We ran r2SCAN on Rh14Cu6Sn9 (#12) and found that its net magnetization is 0.00 μB/atom.

We ran r2SCAN on the (111) surface of YNiBC (P4/nmm) (no spin) and found that its work function is 3.84 eV.

When a Pd5TlAs(1 1 2) slab (#123) is calculated with r2SCAN+rVV10, the surface energy per unit area is 1.46 J m⁻².

When ilmenite-type NaMgCl3 is calculated with HSE06, the computed direct band gap is 6.81 eV.